Computed values

orthorhombic ordered Sc2OsIn0.5Al0.5 [#47]; PET-OMat-S (machine-learned potential); B0: 100 GPa
tetragonal Rb2InScSe4 [#121]; PBEsol; B0: 23 GPa